formula & theory & result \\
\hline
tetragonal Ta$_3$B$_2$(100) on a pyrite-type PdSb$_2$(110) substrate & r²SCAN+rVV10 & interface separation energy 3.40 J/m^2; minimum distance across the interface d$_{min}$ 2.18 Å; work function of Ta$_3$B$_2$ minus that of PdSb$_2$ -0.975 eV \\
P4/nmm BaHBr(001) on P42/mnm TiO2(100) & r²SCAN+rVV10 & interface separation energy 0.572 J/m^2; minimum distance across the interface d$_{min}$ 2.80 Å; interface dipole barrier -0.195 eV \\
Pm-3m NbO(100) on Fm-3m Cu(111) & r²SCAN+rVV10 & interface separation energy 3.24 J/m^2; minimum distance across the interface d$_{min}$ 2.59 Å; work function of NbO minus that of Cu -1.60 eV \\
body-centered cubic Li(110) on a full-Heusler Co$_2$MnAl(110) substrate & r²SCAN+rVV10 & interface separation energy 2.05 J/m^2; minimum distance across the interface d$_{min}$ 2.42 Å; work function of Li minus that of Co$_2$MnAl -1.51 eV \\
CrSi2-type NbGe$_2$(10-10) on a tetragonal Co$_2$B(101) substrate & r²SCAN+rVV10 & interface separation energy 4.01 J/m^2; minimum distance across the interface d$_{min}$ 2.30 Å; work function of NbGe$_2$ minus that of Co$_2$B -0.724 eV \\
hexagonal Zr(0001) on an orthorhombic YSi(010) substrate & r²SCAN+rVV10 & interface separation energy 2.17 J/m^2; minimum distance across the interface d$_{min}$ 2.95 Å; work function of Zr minus that of YSi 1.86 eV \\
cubic Na$_2$S(111) on a rhombohedral Al$_2$O$_3$(01-12) substrate, coincidence cell 2 & r²SCAN+rVV10 & interface separation energy 0.483 J/m^2; minimum distance across the interface d$_{min}$ 2.29 Å; interface dipole barrier -1.64 eV \\
R-3m Bi(01-12) on Fm-3m LaS(100) & r²SCAN+rVV10 & interface separation energy 1.08 J/m^2; minimum distance across the interface d$_{min}$ 3.30 Å; work function of Bi minus that of LaS 2.13 eV \\